Simulation summary

With r2SCAN meta-GGA, we obtain for a native aluminum interstitial in ZrAl3 in Pm-3m (remark: not checked against measurements) a migration volume ΔV_m of -0.5 Å³, a Vineyard prefactor of 4.0 THz and a magnitude of the imaginary frequency at the saddle point of 0.6 THz.